Calculated properties

[HSE06 hybrid DFT] 2H-WSe₂, vacancy on the selenium sublattice (remark: shallow levels aren't counted): most positive stable net charge = 0 e, q_min (most negative stable charge) = -1 e
[HSE06 hybrid DFT] tetragonal GeO₂, vacancy on the germanium sublattice (remark: v_Ge(0) can rearrange into a lower defect; the host may rearrange around v_Ge(0); v_Ge can rearrange into a lower defect; shallow levels aren't counted): most positive stable net charge = 0 e
[HSE06 hybrid DFT] wurtzite AlN (P6₃mc, #186), defect pair of oxygen on the nitrogen site and sulfur on the nitrogen site (remark: shallow levels aren't counted): most positive stable net charge = 2 e, q_min (most negative stable charge) = 0 e
[HSE06 hybrid DFT] β-Si₃N₄, defect pair of aluminum on the silicon site and aluminum on the silicon site (remark: shallow levels aren't counted): most positive stable net charge = 0 e, q_min (most negative stable charge) = -2 e